DFT results

Within r2SCAN+rVV10, triclinic C₂₀H₂₀CdN₂O₈ [P1̄] is found to have an elastic constant (C44) of 17.3 GPa, an elastic constant (C55) of 10.1 GPa, an elastic constant (C66) of 8.0 GPa, an elastic constant (C14) of 0.6 GPa, an elastic constant (C15) of -0.1 GPa and an elastic constant (C16) of -0.1 GPa. monoclinic CrFe₂Se₄ [Cm] was studied in DFT (r2SCAN), where its energy above hull equals 71 meV/atom, its cohesive energy equals 3.78 eV/atom and its density equals 5.87 g/cm³. Li3NpV2S6 [C2/m] was studied in DFT (r2SCAN), where its sizes of spin moments (with spin-orbit coupling, Np) equals 2.85 μB and its sizes of spin moments (with spin-orbit coupling, V) equals 1.98 μB. Within DFT (r2SCAN), orthorhombic CaIrSi [Pnma] is found to have a volume of 17.8 Å³ per atom.